Calculated properties

compound	case	functional	remark	initial-state contribution to the Zn 1s binding energy shift from the average over Zn atoms in the defect-free film [eV]	initial-state Zn 1s core-level shift (CLS) from the same atom's binding energy in the pristine structure [eV]
a-InGaZnO4	Zn atom (bonded to 4 O; 3.25 Å from the defect) at an O vacancy holding one H (charge +1; as H on metal; the missing O was bonded to 1 Ga and 2 Zn; nearest metals Ga at 1.7 Å, Zn at 2.2 Å, Zn at 2.3 Å, Ga at 3.2 Å and Ga at 3.4 Å)	r2SCAN meta-GGA	not checked against measurements; a learned potential made the glass; without the cell's charged background, about 0.2 eV higher per unit of positive charge; with the core hole its sign may differ	0.02	0.13